Simulation summary

Within HISS, Zn_Al near the a-Al<sub>2</sub>O<sub>3</sub>/a-InGa<sub>3</sub>Zn<sub>2</sub>O<sub>8</sub> interface (1.3 Å into the amorphous Al2O3 from interface 2, at a site bonded to 4 O) (remark: one site in one model; shallow levels aren't counted) is found to have a q(E<sub>F</sub> = E<sub>VBM</sub>), a-InGa<sub>3</sub>Zn<sub>2</sub>O<sub>8</sub> of 1 e and a thermodynamically stable charge state for E<sub>F</sub> at the a-InGa<sub>3</sub>Zn<sub>2</sub>O<sub>8</sub> CBM of -1 e.

The point defect Rh<sub>Sn</sub> in rutile stannic oxide (charge +1, spin 1, about D2h symmetry, nucleus: O with 1 Rh at 1.96 Å and 2 Sn at 2.10 to 2.13 Å, 1.96 Å from the atom with the most spin, mean of 4 alike) was studied in PBEsol on HSE06 geometries, where its ¹⁷O isotropic hyperfine coupling constant equals -3.13 MHz, its anisotropic ¹⁷O hyperfine coupling constant b (A∥ = a + 2b) equals -11.2 MHz and its Voronoi spin population of the atom equals 0.140 electrons.

C2H5 adsorbed on Rh(111) precovered with 1.9 acac per nm² (1.57 nm² cell, acac: acetylacetonate) was studied in rev-vdW-DF2 (remark: this method missed its lab check on clean surfaces), where its ΔE<sub>form</sub> (ref. CH<sub>4</sub>(g) and H<sub>2</sub>(g)) equals 0.90 eV.

Within TASK, near-interfacial oxygen vacancy in the HfO<sub>2</sub>/GaN(0001) system (3.9 Å into the amorphous HfO2 from interface 2, the N face, (000-1), of GaN against HfO2, at a site bonded to 4 Hf) (remark: one site in one model; one charge is only metastable; the defect moves or rebonds away from this site; a lower structure may be missing; the same calculation in HSE06 missed its lab check) is found to have a (+2/+1) charge transition level above the VBM of GaN of 4.17 eV and a (+2/0) charge transition level above the VBM of GaN of 3.29 eV.